DFT results

NiCoSeTe, free-standing 2D crystal; revPBE; magnetic moment per atom 0.47 μB/atom
cubic ScSn3N4 (Pm-3m); PBE; density of states N(E) averaged over approximately EF ± 0.2 eV 0.376 states/eV per atom; G_VRH 58.73 GPa; modulus of elasticity (Hill average) 155.2 GPa; elastic stiffness c11 226.1 GPa; elastic stiffness c12 104.7 GPa; elastic stiffness c44 57.45 GPa
monoclinic MgCuW2O8 (P2); PBE; magnetic moment per atom 0.08 μB/atom
eulytine (Bi4Si3O12), uniaxially strained by -1.6% along [001]; PBEsol; calculated density 6.876 g/cc; mean nearest-neighbour distance 1.754 angstrom; shortest Bi–neighbor distance in the first coordination shell 2.183 angstrom; maximum first-shell bond length around bismuth 2.200 angstrom; mean transverse strain ε_trans 0.285 %; vs lab value: unstrained Bi4Si3O12 (eulytite, I-43d): density 6.6 g/cm³ (298 K, specific gravity)